DFT results

formula	system	theory	remark	formation energy of the added O (relative to O2 at 0 K, uncorrected) [eV]
a shorted capacitor of polar (Pca21) Hf0.5Zr0.5O2 (111) between Ru(0001) electrodes	6 cation planes thick, ordered alloy, hcp Ru strained to fit the film, abrupt single-domain model, polarization counted from cubic fluorite, polarized from bottom to top, with one added O atom just above cation plane 1 from the bottom (by its place in the cubic fluorite), one per 45 Å², neutral cell	PBEsol on r2SCAN+rVV10 geometries	not checked against measurements; the defect is spread over several sites	-1.81